Crystal, Theory, Remark, Valence-band offset (Mg2Sn minus RbHoS2) [eV], Conduction-band offset (Mg2Sn minus RbHoS2) [eV]
Fm-3m Mg2Sn(111) on R-3m RbHoS2(0001), r²SCAN+rVV10 with HSE06 band edges, 4f levels left out, 0.11, -3.00